| Crystal | Space group | Theory | Remark | Result |
|---|---|---|---|---|
| Ba2PaScAs4 | P2/m | HSE | - | calculated lowest direct bandgap 0.53 eV; calculated SOC-corrected band gap 0.39 eV; calculated Eg^dir (with SOC) 0.45 eV |
| C5H3NO5 | C2/c | HSE | - | calculated lowest direct bandgap 3.30 eV; calculated SOC-corrected band gap 3.30 eV |
| TlPu(SO4)2 | C2/m | HSE | - | calculated lowest direct bandgap 3.75 eV |
| Ge2VF8 | P-1 | HSE | - | calculated lowest direct bandgap 2.60 eV |
| Mo(SO4)2 | P-1 | HSE | - | calculated lowest direct bandgap 2.04 eV |
| C10H22N2O | C2/c | HSE | - | calculated lowest direct bandgap 6.48 eV; calculated SOC-corrected band gap 6.32 eV |
| Na2TlSnBr6 | R3 | HSE | - | calculated lowest direct bandgap 0.77 eV; calculated SOC-corrected band gap 0.58 eV |
| PdSnF6 | P-31c | HSE | - | calculated lowest direct bandgap 4.21 eV |
| AlCr3VSe8 | R3m | HSE | - | calculated lowest direct bandgap 0.42 eV |
| BaCoF5 | P2_12_12_1 | HSE | - | calculated lowest direct bandgap 4.27 eV |
| TlVO2(SO4)·3H2O | P2_1 | HSE | - | calculated lowest direct bandgap 4.10 eV; calculated SOC-corrected band gap 4.07 eV; calculated Eg^dir (with SOC) 4.10 eV |
| Mn2ZrGe4O12 | P4/nbm | HSE | - | calculated lowest direct bandgap 3.39 eV |
| ErPaN2Se | I4mm | HSE | 4f levels left out | calculated lowest direct bandgap 2.67 eV; calculated SOC-corrected band gap 2.30 eV; calculated Eg^dir (with SOC) 2.38 eV |
| K2HgPaI6 | R3 | r2SCAN+rVV10 | - | calculated lowest direct bandgap 1.15 eV; calculated SOC-corrected band gap 0.93 eV |
| PbMnIn2I6 | R3 | HSE | - | calculated lowest direct bandgap 2.78 eV; calculated SOC-corrected band gap 2.26 eV |
| K3HoBi2Se6 | C2/m | HSE | 4f levels left out | calculated lowest direct bandgap 2.55 eV |